Computed values

DFT (PBE) run on Mg₂Zn (R32, #155) finished: density of states N(E) averaged over approximately EF ± 0.2 eV = 0.322 states/eV per atom, relative total energy (P6̄m2 phase taken as zero) = -2.52 meV atom⁻¹